Simulation summary

At the binary-encounter-Bethe (BEB) theory on G0W0 levels//ωB97X-D3(BJ) level, gaseous GeMe3(OCH2CF3) (name: trimethyl(2,2,2-trifluoroethoxy)germane) (remark: not checked against measurements) shows a total EI cross section (12 eV) of 0.351 Å², a total EI cross section (15 eV) of 1.66 Å², a total EI cross section (20 eV) of 5.79 Å², a total EI cross section (30 eV) of 12.7 Å², a total EI cross section (50 eV) of 19.2 Å² and a total EI cross section (70 eV) of 21.1 Å².